First-principles data

Within r2SCAN on HSE06 geometries, the Al(Hf)–W(Hf) center in monoclinic hafnia (P2₁/c) (charge -2, spin 3/2, about C1 symmetry, nucleus: O with 3 Hf at 2.07 to 2.12 Å, 2.8 Å from the atom with the most spin) is found to have a ¹⁷O NQCC of 1.83 MHz and an integrated spin magnetization in the atom's Voronoi volume of 0.051 electrons.
Within G0W0@ωB97X-D3(BJ)//ωB97X-D3(BJ), gaseous SnF (name: tin monofluoride) (remark: not checked against measurements) is found to have a binding energy of the occupied level numbered 1 from the HOMO, degenerate sets counted once of 7.2 eV, a binding energy of the occupied level numbered 2 from the HOMO, degenerate sets counted once of 11.7 eV, a binding energy of the occupied level numbered 3 from the HOMO, degenerate sets counted once of 12.4 eV, a binding energy of the occupied level numbered 4 from the HOMO, degenerate sets counted once of 13.6 eV, a binding energy of the occupied level numbered 5 from the HOMO, degenerate sets counted once of 13.9 eV and a binding energy of the occupied level numbered 6 from the HOMO, degenerate sets counted once of 15.8 eV.